Calculated properties

CoPd3 (space group P4/mmm), (110) surface, 3.8 Å film / HSE06 hybrid DFT / net magnetic moment μ 0.85 μB per atom
(001) CrPd4 surface (space group I4/m), 5.8 Å thick / MS1 (remark: not the ground state) / net magnetic moment μ 0.66 μB per atom
(100) Rh4Ni3Ge surface (space group I4/mmm), 7.6 Å thick / DFT (PBEsol) / net magnetic moment μ 0.21 μB per atom
(110) FePt4Zn surface (space group P4/mmm), 3.9 Å thick / DFT (PBEsol) / net magnetic moment μ 0.64 μB per atom
(10-10) Ni5Si surface (space group P-62m), 3.7 Å thick / HSE06 hybrid DFT / net magnetic moment μ 0.73 μB per atom
(100) Fe2Ge surface (space group I4/mmm), 7.6 Å thick / DFT (PBEsol) / net magnetic moment μ 1.53 μB per atom
(10-10) IrNi surface (space group R-3m), 5.3 Å thick / HSE06 hybrid DFT / net magnetic moment μ 0.73 μB per atom
LaFe2Si (space group R-3m) / PBEsol+SOC / net magnetic moment μ 0.68 μB per atom
Rb2RuI6 (space group Fm-3m) / OFR2 / net magnetic moment μ 0.22 μB per atom
(110) Ag2Cu3F8 surface (space group C2/m), 15.3 Å thick / HSE12s / net magnetic moment μ 0.23 μB per atom
WCo3Al2 (space group P4/mmm), (110) surface, 3.9 Å film / DFT (PBEsol) / net magnetic moment μ 0.23 μB per atom
neodymium monotelluride, (001) film, around 10 Å in thickness / PBEsol+SOC / net magnetic moment μ 1.84 μB per atom
(010) lanthanum cobalt manganite surface (space group P2_1/c), 10.8 Å thick / SOGGA / net magnetic moment μ 0.60 μB per atom
Tl2RuCl2Br4 (space group C2/m) / TM / net magnetic moment μ 0.22 μB per atom
VFe2PdPt5 (space group Fmm2) / r2SCAN meta-GGA (remark: doubtful) / net magnetic moment μ 0.67 μB per atom
Sc3As2S, (10-10) film, film thickness ~10 Å, {211}-oriented with respect to the parent cubic axes, Er in place of the outermost Sc / DFT (PBEsol) / net magnetic moment μ 0.30 μB per atom